SOGGA11 gives NaTlRuF$_{6}$ in F$\bar{4}$3m, No. 216 a net magnetic moment μ of 0.22 Bohr magnetons per atom. DFT-PBEsol gives NdAgSeTe in R-3m an atomic volume of 27.0 Å³ per atom.